Relaxed structures from a DFT study of Ni(CH2CHCH2)Cp adsorbed on Si-terminated NiSi2(111) precovered with 15.6 Si per nm²

They can include metastable forms and reference structures, such as a clean host or a free molecule. Learned potentials proposed many of the starting structures, and made any amorphous part.

A slab (C8H10Ni37Si90), relaxed in rev-vdW-DF2 with the first 54 atoms held:
145
Lattice="11.5344 0 0 -5.7672 9.9891 0 0 0 32.5" pbc="T T F"
Si 0 2.22 6
Si 3.845 2.22 6
Si 7.69 2.22 6
Si -1.922 5.55 6
Si 1.922 5.55 6
Si 5.767 5.55 6
Si -3.845 8.879 6
Si 0 8.879 6
Si 3.845 8.879 6
Ni 1.922 1.11 6.785
Ni 5.767 1.11 6.785
Ni 9.612 1.11 6.785
Ni 0 4.44 6.785
Ni 3.845 4.44 6.785
Ni 7.69 4.44 6.785
Ni -1.922 7.769 6.785
Ni 1.922 7.769 6.785
Ni 5.767 7.769 6.785
Si 0 0 7.57
Si 3.845 0 7.57
Si 7.69 0 7.57
Si -1.922 3.33 7.57
Si 1.922 3.33 7.57
Si 5.767 3.33 7.57
Si -3.845 6.659 7.57
Si 0 6.659 7.57
Si 3.845 6.659 7.57
Si 1.922 1.11 9.139
Si 5.767 1.11 9.139
Si 9.612 1.11 9.139
Si 0 4.44 9.139
Si 3.845 4.44 9.139
Si 7.69 4.44 9.139
Si -1.922 7.769 9.139
Si 1.922 7.769 9.139
Si 5.767 7.769 9.139
Ni 0 0 9.924
Ni 3.845 0 9.924
Ni 7.69 0 9.924
Ni -1.922 3.33 9.924
Ni 1.922 3.33 9.924
Ni 5.767 3.33 9.924
Ni -3.845 6.659 9.924
Ni 0 6.659 9.924
Ni 3.845 6.659 9.924
Si 0 2.22 10.709
Si 3.845 2.22 10.709
Si 7.69 2.22 10.709
Si -1.922 5.55 10.709
Si 1.922 5.55 10.709
Si 5.767 5.55 10.709
Si -3.845 8.879 10.709
Si 0 8.879 10.709
Si 3.845 8.879 10.709
Si -1.897 3.317 12.279
Si 1.948 3.315 12.266
Si 5.791 3.317 12.277
Si -3.822 6.648 12.277
Si 0.025 6.646 12.279
Si 3.867 6.646 12.279
Si -5.744 9.978 12.278
Si -1.897 9.976 12.276
Si 1.947 9.976 12.283
Ni 0.031 2.212 13.059
Ni 3.863 2.209 13.055
Ni 7.715 2.207 13.075
Ni -1.896 5.538 13.068
Ni 1.946 5.527 13.058
Ni 5.789 5.537 13.068
Ni -3.821 8.871 13.066
Ni 0.026 8.866 13.077
Ni 3.866 8.868 13.081
Si 1.948 1.1 13.867
Si 5.782 1.103 13.852
Si 9.647 1.105 13.854
Si 0.025 4.426 13.867
Si 3.869 4.423 13.863
Si 7.714 4.431 13.864
Si 1.946 7.742 13.853
Si -1.902 7.756 13.864
Si 5.796 7.756 13.864
Si 0.053 2.204 15.408
Si 3.878 2.202 15.404
Si 7.731 2.199 15.426
Si -1.88 5.53 15.419
Si 1.964 5.512 15.409
Si 5.807 5.531 15.418
Si -3.805 8.861 15.417
Si 0.042 8.856 15.427
Si 3.883 8.857 15.43
Ni 1.973 1.084 16.234
Ni 5.793 1.095 16.211
Ni 9.684 1.098 16.214
Ni 0.048 4.409 16.235
Ni 3.895 4.406 16.228
Ni 7.737 4.417 16.229
Ni -1.877 7.744 16.229
Ni 1.968 7.708 16.213
Ni 5.812 7.747 16.226
Si 1.97 9.957 16.855
Si -1.879 3.313 16.973
Si 1.969 3.307 16.98
Si 5.813 3.309 16.971
Si -3.804 6.641 16.975
Si 0.038 6.631 16.972
Si 3.894 6.629 16.967
Si -5.717 9.967 16.972
Si -1.879 9.965 16.974
Si 1.884 1.176 18.644
Si 5.662 1.212 18.639
Si 9.631 1.208 18.639
Si -0.029 4.492 18.645
Si 3.798 4.494 18.637
Si 7.65 4.5 18.641
Si -1.962 7.83 18.642
Si 1.881 7.779 18.647
Si 5.728 7.831 18.64
Si 7.652 0.078 19.313
Si -0.018 0.06 19.608
Si 3.79 0.058 19.616
Si -1.951 3.412 19.618
Si 1.892 3.388 19.619
Si 5.723 3.416 19.616
Si -3.879 6.72 19.603
Si -0.044 6.706 19.607
Si 3.817 6.706 19.593
H 6.783 1.507 22.114
C 7.357 0.589 22.227
H 9.476 1.307 22.305
C 8.764 0.486 22.352
H -0.015 9.003 22.389
C 1.044 9.255 22.413
C 2.124 8.323 22.521
C 3.327 9.082 22.546
H 2.035 7.244 22.613
H 4.334 8.683 22.647
Ni 2.13 9.679 24.125
H 5.636 0.026 25.547
H 9.917 0.479 25.723
C 0.866 9.588 25.664
C 3.258 9.84 25.762
C 7.745 0.455 25.886
H 7.63 1.542 25.926
H 0.895 8.551 26.01
H 3.418 8.816 26.112

A slab (C8H10Ni37Si90), relaxed in rev-vdW-DF2 with the first 54 atoms held:
145
Lattice="11.5344 0 0 -5.7672 9.9891 0 0 0 32.5" pbc="T T F"
Si 0 2.22 6
Si 3.845 2.22 6
Si 7.69 2.22 6
Si -1.922 5.55 6
Si 1.922 5.55 6
Si 5.767 5.55 6
Si -3.845 8.879 6
Si 0 8.879 6
Si 3.845 8.879 6
Ni 1.922 1.11 6.785
Ni 5.767 1.11 6.785
Ni 9.612 1.11 6.785
Ni 0 4.44 6.785
Ni 3.845 4.44 6.785
Ni 7.69 4.44 6.785
Ni -1.922 7.769 6.785
Ni 1.922 7.769 6.785
Ni 5.767 7.769 6.785
Si 0 0 7.57
Si 3.845 0 7.57
Si 7.69 0 7.57
Si -1.922 3.33 7.57
Si 1.922 3.33 7.57
Si 5.767 3.33 7.57
Si -3.845 6.659 7.57
Si 0 6.659 7.57
Si 3.845 6.659 7.57
Si 1.922 1.11 9.139
Si 5.767 1.11 9.139
Si 9.612 1.11 9.139
Si 0 4.44 9.139
Si 3.845 4.44 9.139
Si 7.69 4.44 9.139
Si -1.922 7.769 9.139
Si 1.922 7.769 9.139
Si 5.767 7.769 9.139
Ni 0 0 9.924
Ni 3.845 0 9.924
Ni 7.69 0 9.924
Ni -1.922 3.33 9.924
Ni 1.922 3.33 9.924
Ni 5.767 3.33 9.924
Ni -3.845 6.659 9.924
Ni 0 6.659 9.924
Ni 3.845 6.659 9.924
Si 0 2.22 10.709
Si 3.845 2.22 10.709
Si 7.69 2.22 10.709
Si -1.922 5.55 10.709
Si 1.922 5.55 10.709
Si 5.767 5.55 10.709
Si -3.845 8.879 10.709
Si 0 8.879 10.709
Si 3.845 8.879 10.709
Si -1.898 3.314 12.277
Si 1.947 3.315 12.279
Si 5.792 3.316 12.266
Si -3.823 6.646 12.277
Si 0.022 6.646 12.277
Si 3.868 6.645 12.278
Si -5.744 9.975 12.283
Si -1.9 9.977 12.278
Si 1.946 9.976 12.277
Ni 0.025 2.205 13.078
Ni 3.877 2.212 13.058
Ni 7.707 2.21 13.057
Ni -1.903 5.534 13.066
Ni 1.946 5.534 13.068
Ni 5.79 5.528 13.056
Ni -3.824 8.867 13.081
Ni 0.022 8.867 13.068
Ni 3.869 8.865 13.075
Si 1.959 1.104 13.854
Si 5.792 1.097 13.866
Si 9.625 1.101 13.853
Si 0.022 4.43 13.864
Si 3.871 4.426 13.865
Si 7.711 4.424 13.866
Si 5.79 7.742 13.854
Si -1.897 7.752 13.864
Si 1.942 7.753 13.865
Si 0.041 2.197 15.428
Si 3.899 2.204 15.409
Si 7.72 2.202 15.407
Si -1.886 5.526 15.417
Si 1.961 5.524 15.419
Si 5.809 5.514 15.405
Si -3.806 8.858 15.429
Si 0.036 8.855 15.419
Si 3.884 8.855 15.426
Ni 1.999 1.102 16.213
Ni 5.819 1.083 16.232
Ni 9.637 1.097 16.212
Ni 0.044 4.416 16.227
Ni 3.898 4.417 16.232
Ni 7.736 4.412 16.235
Ni -1.882 7.744 16.228
Ni 1.967 7.742 16.229
Ni 5.814 7.715 16.212
Si -5.716 9.965 16.853
Si -1.881 3.308 16.972
Si 1.967 3.314 16.969
Si 5.81 3.303 16.98
Si -3.801 6.63 16.973
Si 0.037 6.636 16.975
Si 3.882 6.632 16.972
Si -1.873 9.962 16.971
Si 1.963 9.961 16.974
Si 1.902 1.135 18.648
Si 5.7 1.119 18.641
Si 9.475 1.146 18.643
Si -0.068 4.441 18.642
Si 3.79 4.437 18.642
Si 7.614 4.443 18.644
Si 5.697 7.698 18.636
Si -1.992 7.77 18.641
Si 1.857 7.77 18.642
Si 5.688 9.978 19.308
Si 1.867 3.34 19.598
Si 5.705 3.325 19.618
Si 9.536 3.347 19.61
Si 3.765 6.638 19.619
Si 7.633 6.645 19.617
Si -0.066 6.656 19.602
Si -1.971 9.984 19.604
Si 1.831 9.98 19.62
H 4.825 8.583 22.102
C 5.382 9.512 22.216
C 10.6 0.823 22.332
H 9.546 1.084 22.276
H -4.022 8.796 22.399
C -4.727 9.625 22.417
C 1.379 1.02 22.529
C 0.155 1.748 22.542
H 2.379 1.433 22.63
H 0.053 2.826 22.643
Ni 0.152 0.409 24.12
H 6.561 8.201 25.539
H 10.104 1.899 25.714
C -5.008 9.286 25.658
C -0.484 1.357 25.756
H 4.343 9.365 25.906
C 5.279 9.93 25.875
H -4.082 9.749 26.011
H 0.374 1.935 26.113

A slab (C8H10Ni37Si90), relaxed in rev-vdW-DF2 with the first 54 atoms held:
145
Lattice="11.5344 0 0 -5.7672 9.9891 0 0 0 32.5" pbc="T T F"
Si 0 2.22 6
Si 3.845 2.22 6
Si 7.69 2.22 6
Si -1.922 5.55 6
Si 1.922 5.55 6
Si 5.767 5.55 6
Si -3.845 8.879 6
Si 0 8.879 6
Si 3.845 8.879 6
Ni 1.922 1.11 6.785
Ni 5.767 1.11 6.785
Ni 9.612 1.11 6.785
Ni 0 4.44 6.785
Ni 3.845 4.44 6.785
Ni 7.69 4.44 6.785
Ni -1.922 7.769 6.785
Ni 1.922 7.769 6.785
Ni 5.767 7.769 6.785
Si 0 0 7.57
Si 3.845 0 7.57
Si 7.69 0 7.57
Si -1.922 3.33 7.57
Si 1.922 3.33 7.57
Si 5.767 3.33 7.57
Si -3.845 6.659 7.57
Si 0 6.659 7.57
Si 3.845 6.659 7.57
Si 1.922 1.11 9.139
Si 5.767 1.11 9.139
Si 9.612 1.11 9.139
Si 0 4.44 9.139
Si 3.845 4.44 9.139
Si 7.69 4.44 9.139
Si -1.922 7.769 9.139
Si 1.922 7.769 9.139
Si 5.767 7.769 9.139
Ni 0 0 9.924
Ni 3.845 0 9.924
Ni 7.69 0 9.924
Ni -1.922 3.33 9.924
Ni 1.922 3.33 9.924
Ni 5.767 3.33 9.924
Ni -3.845 6.659 9.924
Ni 0 6.659 9.924
Ni 3.845 6.659 9.924
Si 0 2.22 10.709
Si 3.845 2.22 10.709
Si 7.69 2.22 10.709
Si -1.922 5.55 10.709
Si 1.922 5.55 10.709
Si 5.767 5.55 10.709
Si -3.845 8.879 10.709
Si 0 8.879 10.709
Si 3.845 8.879 10.709
Si -1.899 3.317 12.278
Si 1.949 3.315 12.276
Si 5.792 3.316 12.283
Si -3.819 6.646 12.279
Si 0.026 6.644 12.266
Si 3.869 6.646 12.277
Si -5.744 9.977 12.277
Si -1.896 9.974 12.278
Si 1.945 9.975 12.279
Ni 0.025 2.211 13.067
Ni 3.872 2.205 13.077
Ni 7.712 2.208 13.082
Ni -1.89 5.541 13.059
Ni 1.942 5.537 13.055
Ni 5.793 5.536 13.075
Ni -3.818 8.867 13.068
Ni 0.024 8.855 13.058
Ni 3.867 8.866 13.068
Si 1.943 1.096 13.864
Si 5.792 1.081 13.853
Si 9.641 1.096 13.864
Si 0.027 4.428 13.867
Si 3.861 4.431 13.851
Si 7.726 4.434 13.854
Si -1.897 7.755 13.867
Si 1.947 7.752 13.863
Si 5.793 7.76 13.864
Si 0.041 2.199 15.417
Si 3.888 2.195 15.427
Si 7.73 2.196 15.43
Si -1.867 5.531 15.409
Si 1.956 5.529 15.404
Si 5.81 5.527 15.426
Si 0.044 8.839 15.409
Si -3.802 8.858 15.419
Si 3.885 8.859 15.419
Ni 5.814 1.047 16.212
Ni 1.968 1.083 16.229
Ni 9.658 1.087 16.227
Ni 0.053 4.412 16.236
Ni 3.872 4.422 16.21
Ni 7.764 4.427 16.215
Ni -1.873 7.737 16.235
Ni 1.974 7.734 16.227
Ni 5.815 7.744 16.229
Si 5.817 3.296 16.851
Si -1.871 3.305 16.974
Si 1.967 3.303 16.974
Si -3.8 6.641 16.974
Si 0.048 6.634 16.98
Si 3.892 6.637 16.971
Si -5.726 9.968 16.976
Si -1.883 9.959 16.971
Si 1.973 9.956 16.967
Si 5.727 1.112 18.646
Si 1.883 1.165 18.641
Si 9.573 1.168 18.641
Si -0.037 4.499 18.645
Si 3.74 4.536 18.639
Si 7.711 4.532 18.64
Si -1.951 7.814 18.645
Si 1.877 7.819 18.636
Si 5.729 7.824 18.641
Si 5.731 3.4 19.305
Si 3.8 0.038 19.604
Si 7.663 0.041 19.594
Si 11.5 0.055 19.602
Si -1.939 3.385 19.612
Si 1.869 3.381 19.618
Si -3.873 6.735 19.62
Si -0.029 6.712 19.618
Si 3.802 6.739 19.616
H 4.809 4.715 22.048
C 5.43 3.83 22.183
H 3.915 2.167 22.308
H 7.499 4.671 22.346
C 4.954 2.482 22.369
C 6.834 3.81 22.376
C 6.083 1.615 22.534
H 6.053 0.534 22.636
C 7.239 2.441 22.593
H 8.262 2.103 22.737
Ni 5.945 2.982 24.119
H 3.603 3.045 25.446
C 4.641 2.749 25.609
C 6.975 3.308 25.796
H 7.78 4.044 25.784
C 5.624 3.743 25.861
H 5.368 4.806 25.877
H 4.787 1.728 25.972
H 7.249 2.316 26.169

A slab (C8H10Ni37Si90), relaxed in rev-vdW-DF2 with the first 54 atoms held:
145
Lattice="11.5344 0 0 -5.7672 9.9891 0 0 0 32.5" pbc="T T F"
Si 0 2.22 6
Si 3.845 2.22 6
Si 7.69 2.22 6
Si -1.922 5.55 6
Si 1.922 5.55 6
Si 5.767 5.55 6
Si -3.845 8.879 6
Si 0 8.879 6
Si 3.845 8.879 6
Ni 1.922 1.11 6.785
Ni 5.767 1.11 6.785
Ni 9.612 1.11 6.785
Ni 0 4.44 6.785
Ni 3.845 4.44 6.785
Ni 7.69 4.44 6.785
Ni -1.922 7.769 6.785
Ni 1.922 7.769 6.785
Ni 5.767 7.769 6.785
Si 0 0 7.57
Si 3.845 0 7.57
Si 7.69 0 7.57
Si -1.922 3.33 7.57
Si 1.922 3.33 7.57
Si 5.767 3.33 7.57
Si -3.845 6.659 7.57
Si 0 6.659 7.57
Si 3.845 6.659 7.57
Si 1.922 1.11 9.139
Si 5.767 1.11 9.139
Si 9.612 1.11 9.139
Si 0 4.44 9.139
Si 3.845 4.44 9.139
Si 7.69 4.44 9.139
Si -1.922 7.769 9.139
Si 1.922 7.769 9.139
Si 5.767 7.769 9.139
Ni 0 0 9.924
Ni 3.845 0 9.924
Ni 7.69 0 9.924
Ni -1.922 3.33 9.924
Ni 1.922 3.33 9.924
Ni 5.767 3.33 9.924
Ni -3.845 6.659 9.924
Ni 0 6.659 9.924
Ni 3.845 6.659 9.924
Si 0 2.22 10.709
Si 3.845 2.22 10.709
Si 7.69 2.22 10.709
Si -1.922 5.55 10.709
Si 1.922 5.55 10.709
Si 5.767 5.55 10.709
Si -3.845 8.879 10.709
Si 0 8.879 10.709
Si 3.845 8.879 10.709
Si -1.898 3.315 12.283
Si 1.946 3.317 12.279
Si 5.792 3.315 12.277
Si -3.819 6.644 12.276
Si 0.026 6.644 12.278
Si 3.871 6.644 12.266
Si -5.745 9.974 12.279
Si -1.9 9.975 12.277
Si 1.947 9.973 12.279
Ni 0.022 2.207 13.082
Ni 3.868 2.208 13.068
Ni 7.714 2.204 13.075
Ni -1.896 5.533 13.077
Ni 1.955 5.541 13.059
Ni 5.788 5.538 13.055
Ni -3.824 8.862 13.067
Ni 0.024 8.863 13.067
Ni 3.868 8.855 13.059
Si 1.949 1.092 13.864
Si 5.788 1.092 13.865
Si 9.635 1.081 13.854
Si 0.037 4.433 13.854
Si 3.872 4.427 13.863
Si 7.705 4.43 13.852
Si -1.899 7.758 13.865
Si 1.947 7.754 13.868
Si 5.79 7.751 13.866
Si 0.04 2.197 15.431
Si 3.883 2.195 15.419
Si 7.731 2.193 15.426
Si -1.878 5.524 15.427
Si 1.979 5.532 15.41
Si 5.803 5.529 15.403
Si 3.888 8.84 15.409
Si -3.806 8.854 15.418
Si 0.04 8.852 15.419
Ni 1.966 1.082 16.227
Ni 5.814 1.081 16.229
Ni 9.66 1.052 16.214
Ni 0.079 4.431 16.214
Ni 3.903 4.413 16.226
Ni 7.72 4.424 16.211
Ni -1.876 7.742 16.229
Ni 1.975 7.743 16.237
Ni 5.818 7.736 16.232
Si -1.867 3.302 16.855
Si 1.977 3.303 16.967
Si 5.811 3.3 16.971
Si -3.8 6.634 16.973
Si 0.045 6.64 16.975
Si 3.89 6.631 16.979
Si -5.72 9.956 16.971
Si -1.883 9.964 16.975
Si 1.961 9.96 16.976
Si 1.849 1.119 18.641
Si 5.697 1.118 18.641
Si 9.535 1.053 18.639
Si -0.031 4.476 18.649
Si 3.773 4.456 18.635
Si 7.547 4.486 18.638
Si -1.995 7.778 18.642
Si 1.861 7.775 18.648
Si 5.691 7.773 18.641
Si 9.523 3.333 19.312
Si 3.776 0.005 19.6
Si 1.866 3.336 19.593
Si 5.67 3.33 19.614
Si -0.063 6.681 19.61
Si 3.778 6.661 19.615
Si 7.612 6.684 19.616
Si 1.838 9.979 19.622
Si 5.706 9.978 19.602
H 7.947 3.229 22
C 9.024 3.258 22.154
H 9.588 1.087 22.29
C 9.887 2.131 22.353
C -1.714 4.427 22.387
H -2.072 5.453 22.351
C -0.303 2.609 22.542
C -0.344 4.021 22.564
H 0.579 1.986 22.67
H 0.5 4.691 22.709
Ni -1.648 3.253 24.085
H 8.358 1.925 25.585
C 9.449 2.014 25.585
C -2.139 4.418 25.626
H 8.302 4.458 25.628
H 9.996 1.072 25.664
H -1.635 5.379 25.738
C -1.47 3.223 26.005
H -0.447 3.24 26.391

A slab (C8H10Ni37Si90), relaxed in rev-vdW-DF2 with the first 54 atoms held:
145
Lattice="11.5344 0 0 -5.7672 9.9891 0 0 0 32.5" pbc="T T F"
Si 0 2.22 6
Si 3.845 2.22 6
Si 7.69 2.22 6
Si -1.922 5.55 6
Si 1.922 5.55 6
Si 5.767 5.55 6
Si -3.845 8.879 6
Si 0 8.879 6
Si 3.845 8.879 6
Ni 1.922 1.11 6.785
Ni 5.767 1.11 6.785
Ni 9.612 1.11 6.785
Ni 0 4.44 6.785
Ni 3.845 4.44 6.785
Ni 7.69 4.44 6.785
Ni -1.922 7.769 6.785
Ni 1.922 7.769 6.785
Ni 5.767 7.769 6.785
Si 0 0 7.57
Si 3.845 0 7.57
Si 7.69 0 7.57
Si -1.922 3.33 7.57
Si 1.922 3.33 7.57
Si 5.767 3.33 7.57
Si -3.845 6.659 7.57
Si 0 6.659 7.57
Si 3.845 6.659 7.57
Si 1.922 1.11 9.139
Si 5.767 1.11 9.139
Si 9.612 1.11 9.139
Si 0 4.44 9.139
Si 3.845 4.44 9.139
Si 7.69 4.44 9.139
Si -1.922 7.769 9.139
Si 1.922 7.769 9.139
Si 5.767 7.769 9.139
Ni 0 0 9.924
Ni 3.845 0 9.924
Ni 7.69 0 9.924
Ni -1.922 3.33 9.924
Ni 1.922 3.33 9.924
Ni 5.767 3.33 9.924
Ni -3.845 6.659 9.924
Ni 0 6.659 9.924
Ni 3.845 6.659 9.924
Si 0 2.22 10.709
Si 3.845 2.22 10.709
Si 7.69 2.22 10.709
Si -1.922 5.55 10.709
Si 1.922 5.55 10.709
Si 5.767 5.55 10.709
Si -3.845 8.879 10.709
Si 0 8.879 10.709
Si 3.845 8.879 10.709
Si -1.898 3.314 12.279
Si 1.948 3.315 12.266
Si 5.791 3.314 12.277
Si -3.823 6.645 12.277
Si 0.023 6.644 12.279
Si 3.867 6.646 12.277
Si -5.744 9.976 12.278
Si -1.899 9.975 12.277
Si 1.946 9.975 12.283
Ni 0.032 2.211 13.059
Ni 3.862 2.209 13.058
Ni 7.714 2.204 13.077
Ni -1.899 5.533 13.068
Ni 1.946 5.528 13.056
Ni 5.786 5.533 13.066
Ni -3.823 8.867 13.068
Ni 0.024 8.864 13.075
Ni 3.866 8.867 13.08
Si 1.947 1.096 13.866
Si 5.78 1.1 13.854
Si 9.648 1.103 13.854
Si 0.026 4.425 13.864
Si 3.866 4.423 13.866
Si 7.711 4.429 13.864
Si 1.945 7.742 13.854
Si -1.903 7.753 13.865
Si 5.792 7.752 13.864
Si 0.053 2.203 15.409
Si 3.875 2.201 15.407
Si 7.73 2.195 15.429
Si -1.884 5.523 15.419
Si 1.964 5.514 15.405
Si 5.804 5.525 15.417
Si -3.809 8.854 15.418
Si 0.039 8.855 15.426
Si 3.884 8.858 15.428
Ni 1.973 1.082 16.233
Ni 5.792 1.096 16.214
Ni 9.687 1.101 16.213
Ni 0.055 4.416 16.229
Ni 3.891 4.412 16.234
Ni 7.734 4.415 16.228
Ni -1.878 7.742 16.229
Ni 1.97 7.716 16.212
Ni 5.808 7.743 16.228
Si 1.973 9.965 16.86
Si -1.876 3.313 16.967
Si 1.966 3.302 16.979
Si 5.809 3.306 16.974
Si -3.807 6.634 16.975
Si 0.038 6.631 16.971
Si 3.889 6.629 16.972
Si -5.719 9.961 16.972
Si -1.882 9.96 16.975
Si 1.857 1.113 18.643
Si 5.636 1.139 18.645
Si 9.591 1.128 18.645
Si -0.054 4.431 18.64
Si 3.772 4.436 18.643
Si 7.622 4.435 18.643
Si 1.855 7.694 18.635
Si -1.986 7.766 18.642
Si 5.7 7.766 18.641
Si 1.847 9.969 19.32
Si 1.861 3.32 19.618
Si 5.692 3.341 19.613
Si 9.557 3.332 19.597
Si -0.077 6.632 19.617
Si 3.79 6.639 19.614
Si 7.626 6.651 19.6
Si -2.01 9.975 19.622
Si 5.719 9.978 19.606
H 0.889 8.589 22.119
C 1.49 9.488 22.242
C 6.772 0.833 22.395
H 5.728 1.14 22.354
H 3.589 8.692 22.4
C 2.914 9.545 22.425
C 9.077 0.934 22.532
C 7.903 1.72 22.533
H 10.098 1.295 22.635
H 7.849 2.802 22.631
Ni 7.772 0.302 24.124
H 5.855 0.026 25.736
C 6.624 0.802 25.675
H 6.26 1.828 25.748
H 1.992 8.341 25.717
H 3.728 8.973 25.719
C 2.663 9.203 25.658
C 7.967 0.504 26.031
H 8.656 1.285 26.362

A slab (C8H10Ni37Si90, net moment 1 μB), relaxed in rev-vdW-DF2 with the first 54 atoms held:
145
Lattice="11.5344 0 0 -5.7672 9.9891 0 0 0 32.5" pbc="T T F"
Si 0 2.22 6
Si 3.845 2.22 6
Si 7.69 2.22 6
Si -1.922 5.55 6
Si 1.922 5.55 6
Si 5.767 5.55 6
Si -3.845 8.879 6
Si 0 8.879 6
Si 3.845 8.879 6
Ni 1.922 1.11 6.785
Ni 5.767 1.11 6.785
Ni 9.612 1.11 6.785
Ni 0 4.44 6.785
Ni 3.845 4.44 6.785
Ni 7.69 4.44 6.785
Ni -1.922 7.769 6.785
Ni 1.922 7.769 6.785
Ni 5.767 7.769 6.785
Si 0 0 7.57
Si 3.845 0 7.57
Si 7.69 0 7.57
Si -1.922 3.33 7.57
Si 1.922 3.33 7.57
Si 5.767 3.33 7.57
Si -3.845 6.659 7.57
Si 0 6.659 7.57
Si 3.845 6.659 7.57
Si 1.922 1.11 9.139
Si 5.767 1.11 9.139
Si 9.612 1.11 9.139
Si 0 4.44 9.139
Si 3.845 4.44 9.139
Si 7.69 4.44 9.139
Si -1.922 7.769 9.139
Si 1.922 7.769 9.139
Si 5.767 7.769 9.139
Ni 0 0 9.924
Ni 3.845 0 9.924
Ni 7.69 0 9.924
Ni -1.922 3.33 9.924
Ni 1.922 3.33 9.924
Ni 5.767 3.33 9.924
Ni -3.845 6.659 9.924
Ni 0 6.659 9.924
Ni 3.845 6.659 9.924
Si 0 2.22 10.709
Si 3.845 2.22 10.709
Si 7.69 2.22 10.709
Si -1.922 5.55 10.709
Si 1.922 5.55 10.709
Si 5.767 5.55 10.709
Si -3.845 8.879 10.709
Si 0 8.879 10.709
Si 3.845 8.879 10.709
Si -1.911 3.322 12.26
Si 1.948 3.326 12.279
Si 5.807 3.323 12.261
Si -3.82 6.628 12.262
Si 0.025 6.644 12.287
Si 3.87 6.644 12.287
Si -5.753 9.969 12.279
Si -1.89 9.97 12.281
Si 1.947 9.975 12.286
Ni -0.005 2.222 13.05
Ni 3.902 2.226 13.057
Ni 7.713 2.22 13.059
Ni -1.911 5.528 13.06
Ni 1.95 5.531 13.095
Ni 5.807 5.526 13.06
Ni -3.823 8.828 13.057
Ni 0.02 8.867 13.097
Ni 3.874 8.863 13.094
Si 1.946 1.097 13.653
Si 5.817 1.103 13.872
Si 9.615 1.103 13.861
Si 0.008 4.44 13.865
Si 3.892 4.441 13.876
Si 7.718 4.422 13.9
Si -1.892 7.729 13.87
Si 5.788 7.726 13.873
Si 1.947 7.754 13.896
Si 0.005 2.218 15.394
Si 3.929 2.22 15.403
Si 7.729 2.212 15.415
Si -1.897 5.516 15.417
Si 5.827 5.513 15.417
Si -3.803 8.808 15.403
Si 1.967 5.514 15.46
Si 0.032 8.86 15.461
Si 3.896 8.858 15.457
Ni 1.973 1.084 15.876
Ni 5.838 1.098 16.248
Ni 9.626 1.098 16.231
Ni 0.02 4.432 16.237
Ni -1.879 7.712 16.244
Ni 5.812 7.706 16.249
Ni 3.921 4.43 16.252
Ni 7.738 4.41 16.293
Ni 1.968 7.744 16.267
Si 0.138 0.029 16.746
Si 3.796 0.027 16.778
Si 1.968 3.195 16.766
Si -1.869 3.297 17.022
Si 5.81 3.298 17.031
Si -3.799 6.636 17.028
Si 0.046 6.636 17.014
Si 3.885 6.635 17.021
Si 1.967 9.96 17.016
Si 5.862 1.14 18.697
Si 9.533 1.138 18.687
Si 7.705 4.422 18.703
Si -0.071 4.482 18.687
Si 3.948 4.478 18.701
Si -1.909 7.665 18.693
Si 5.778 7.657 18.701
Si 1.931 7.759 18.689
Si 0.064 0.013 19.068
Si 3.81 0.014 19.119
Si 1.94 3.27 19.1
Si 5.82 3.33 19.707
Si 9.601 3.326 19.688
Si 0.016 6.648 19.699
Si 3.855 6.646 19.714
Si 7.708 6.603 19.697
Si 1.937 9.969 19.706
Si 1.92 1.104 20.046
C 1.78 0.995 21.953
H 5.018 9.775 22.109
H 5.642 8.036 22.162
H -3.544 8.831 22.186
H 0.992 1.705 22.257
C 5.852 9.098 22.336
C -4.343 9.572 22.345
H 2.727 1.331 22.404
Ni -5.032 9.338 24.17
H -0.014 1.93 25.172
C 0.264 0.928 25.491
H 4.047 9.86 25.598
H 2.502 1.059 25.675
C 5.127 9.828 25.716
C 1.594 0.468 25.752
C 5.895 8.698 26.098
C -4.255 9.086 26.116
H 5.51 7.706 26.32
H -3.417 8.438 26.36
